DFT results

| compound | symmetry | system | method | remark | result |
|---|---|---|---|---|---|
| amorphous WSi2 with one W atom replaced by Li | - | site average | r²SCAN | a learned potential made the glass | atoms-in-molecules (AIM) charge on Li 0.84 e; Li Bader volume 2.9 Å^3; Li magnetic moment 0 μB; shortest interatomic distance from Li 2.42 Å |
| RhAl | Pm-3m, no. 221 | Li_Rh | r²SCAN | - | partial charge on lithium from Bader analysis 0.82 e; local magnetic moment on Li 0 μB; relaxation volume 0.3 Å^3; nearest Li–Al separation 2.57 Å; nearest Li–Rh separation 2.98 Å |
| Ni3Si | Pm-3m, no. 221 | vacancy-mediated lithium diffusion, occupying the Ni lattice site, associated with a missing Ni atom | r²SCAN | - | QTAIM (Bader) net atomic charge of Li at the saddle point 0.82 e; transition-state lithium magnetic moment 0 μB; transition-state relaxation volume -0.8 Å^3; shortest Li-Ni interatomic distance at the saddle point 2.37 Å; shortest Li-Si interatomic distance at the saddle point 2.54 Å |
| wurtzite GaN | P63mc | As on N's site next to Li on Ga's site, charge -2, atom: Li with 4 N at 2.00 to 2.59 Å, 1 As at 2.26 Å and 3 Ga at 2.73 Å, part of the defect | r²SCAN | - | QTAIM atomic charge of Li in the ground state 0.82 e |